Computed values

We ran rev-vdW-DF2 on hexagonal NbMoTe4 [P-6m2, hexagonal] and found that its volume is 25.9 Å³ per atom.
When tetragonal Zr2SnCGe2 [I-4m2, tetragonal] is calculated with r2SCAN, the volume is 23.7 Å³ per atom.
When Mg2Cu4S3Te3 [P3m1] is calculated with PET-OMat-S (machine-learned potential), the volume is 23.3 Å³ per atom.
We ran PBE on monoclinic Al3Ga5N8 [Cm, monoclinic] (Cm order with 50% unlike pairs) and found that its volume is 11.3 Å³ per atom.